We ran HSE06 on r2SCAN+rVV10 geometries on 2H-WS2 (P63/mmc) with V on 12.5% of the W sites (2.3×10²¹ cm⁻³) (bulk layered crystal, periodic array of neutral dopants, at the undoped r2SCAN+rVV10 lattice, no spin-orbit coupling) (remark: not checked against measurements) and found that its mean energy of the lowest majority-spin V d level in the conduction band (above the valence band edge) is 1.36 eV, its bottom of the lowest majority-spin V d level in the conduction band (above the valence band edge) is 1.25 eV, its top of the lowest majority-spin V d level in the conduction band (above the valence band edge) is 1.38 eV, its occupancy of the lowest majority-spin V d level in the conduction band is 0.0 % and its share on V of the lowest majority-spin V d level in the conduction band is 44 %.